a single Zn adatom on Si(100)-(2×1), with one H on each dimer atom, unreacted with the surface
functional: r2SCAN+rVV10
remark: this method missed its lab check
binding energy against the free atom (positive if bound): 0.27 eV

single Ta adatom on a MoTe2 monolayer, prior to any reaction with the substrate
functional: r2SCAN+rVV10
remark: this method missed its lab check; rests on an intact structure that is metastable against reacting with the surface; the program warned about an electronic state
binding energy against the free atom (positive if bound): 2.44 eV